Calculated properties

[PBEsol] tetragonal RbMg2AsSe (space group I-4m2), under biaxial strain of -1.5% in the (001) plane, other dimensions fixed: energy relative to the unstrained cell = 3.671 meV/atom, mean in-plane stress, positive in tension = -1.250 GPa
[MACE-MPA-0 (machine-learned potential)] tetragonal HgBa2Ca2Cu3O8 (space group P4/mmm), +2.4% [100] uniaxial strain, lateral dimensions fixed: energy relative to the unstrained cell = 4.805 meV/atom, uniaxial stress, positive in tension = 4.034 GPa
[GFN1-xTB (tight binding)] WMoSe4 (space group P-3m1), +4.5% biaxial strain in the (0001) plane, other dimensions held: energy relative to the unstrained cell = 40.75 meV/atom, mean in-plane stress, positive in tension = 6.915 GPa
[PBE] Sn2GeSi (space group Pmm2), -2.25% uniaxial strain along [100], other dimensions held: energy relative to the unstrained cell = 4.684 meV/atom, uniaxial stress, positive in tension = -2.190 GPa
[PET-MAD-S 1.6 (machine-learned potential)] HfTaCSi (space group R3m), +2.4% biaxial strain in the (0001) plane: energy relative to the unstrained cell = 11.86 meV/atom, mean in-plane stress, positive in tension = 5.765 GPa
[MEAM (force field)] VPt3 (space group Pm-3m), -1% biaxial strain in the (111) plane: energy relative to the unstrained cell = 3.920 meV/atom, mean in-plane stress, positive in tension = -4.504 GPa
[PET-OMat-S (machine-learned potential)] Ga3AlAs3Sb (space group Cm), +0.8% uniaxial strain along [001]: energy relative to the unstrained cell = 0.434 meV/atom, uniaxial stress, positive in tension = 0.716 GPa
[PET-OMAD-S (machine-learned potential)] Ag3Cu3Sn2 (space group Pm), -2% biaxial strain in the (001) plane: energy relative to the unstrained cell = 3.653 meV/atom, mean in-plane stress, positive in tension = -1.865 GPa